Computed values

According to transition-state theory on HSE06-D3(BJ)//r2SCAN+rVV10 with a ωB97M-V cluster correction, the etch step (*O)2SiF2 + H2S(g) → (*O)SiF2(SH) + *OH (H2S breaking the Si-O back bond) on hydroxylated α-quartz SiO2(0001) (9.7 geminal silanols/nm²) (1.44 nm² surface cell) (remark: r2SCAN+rVV10 missed its lab check on barriers; a higher saddle may lie on the way) has a log10(r/s⁻¹) for barrier crossing per vacant site from the gas at 1 Torr and 25 °C of -28.1, a log10(r/s⁻¹) for barrier crossing per vacant site from the gas at 1 Torr and 250 °C of -15.5, a log10(r/s⁻¹) for barrier crossing per vacant site from the gas at 1 Torr and 600 °C of -8.5, a decadic logarithm of the barrier-crossing rate constant in s⁻¹ from the adsorbed state at 25 °C of -25.7, a decadic logarithm of the barrier-crossing rate constant in s⁻¹ from the adsorbed state at 250 °C of -9.8 and a decadic logarithm of the barrier-crossing rate constant in s⁻¹ from the adsorbed state at 600 °C of -1.4.

At the transition-state theory on r2SCAN+rVV10 level, the etch step (*Si)GeH2(OH) + HF(g) → *SiH + GeH2F(OH)(g) (HF breaking the last Ge-Si back bond) on (111) surface of silicon with one H atop every top-layer Si atom (1.15 nm² surface cell) (remark: this method missed its lab check on barriers) shows a log10(rate/s⁻¹) per free site, from the gas at 1 Torr and 25 °C of -19.6, a log10(rate/s⁻¹) per free site, from the gas at 1 Torr and 250 °C of -10.0, a log10(rate/s⁻¹) per free site, from the gas at 1 Torr and 600 °C of -4.9, a common logarithm of the elementary-step rate constant in s⁻¹ at 25 °C, referenced to the adsorbed state of -18.2, a common logarithm of the elementary-step rate constant in s⁻¹ at 250 °C, referenced to the adsorbed state of -5.0 and a common logarithm of the elementary-step rate constant in s⁻¹ at 600 °C, referenced to the adsorbed state of 2.0.